* WPt$_4$ [I4/m, No. 87]: DFT-PBEsol (remark: without LO-TO splitting) top optical phonon 178 cm⁻¹
* IrCoPtAl [P4mm, No. 99]: HISS computed band gap 0.00 eV
* ordered Sn$_{0.4}$Ge$_{0.3}$Si$_{0.3}$ [Cm, No. 8]: hybrid DFT (HSE06) computed gap between filled and empty levels 0.072 eV
* PdTeI2, sheet: rSCAN ionization potential 6.01 eV
* Nb4Co4SiGe3 [P-43m]: HSEsol computed band gap 1.65 eV
* BaSrPd$_2$P$_2$ [P$\bar{3}$m1, No. 164], (11$\bar{2}$0) facet, 4.1 Å film: hybrid DFT (HSE06) (remark: doubtful: it includes the strain energy of another functional's geometry) surface energy 0.82 J/m²
* Sc$_6$ZrS$_8$ [Fm$\bar{3}$m, No. 225], neutral S monovacancy (5-fold site), 30-atom cell, from the pure elements: DFT (LDA) (remark: doubtful: it includes the strain energy of another functional's geometry) defect formation energy 4.59 eV
* TiMo$_3$N$_4$ [P6$_3$/mmc, No. 194], O substituting for N (next to 6 Mo), 1 in 16: DFT-PBEsol density of states within about 0.4 eV of the Fermi level 0.454 states/eV per atom
* ordered Hg$_{0.25}$Zn$_{0.75}$S [P3m1, No. 156], (11$\bar{2}$0) facet, 7.7 Å film: HISS ionization potential 7.01 eV
* Au$_3$GeSb [P$\bar{1}$, No. 2], (100) facet, 8.5 Å film: MS-PBEl computed band gap 0.00 eV
* FeAl3 [P42/mnm], (001) surface, 12.6 Å film: PET-OMat-S (machine-learned potential) surface energy 2.04 J/m²
* Y$_5$Te [P4/mmm, No. 123]: DFT (r2SCAN) density of states within about 0.4 eV of the Fermi level 1.298 states/eV per atom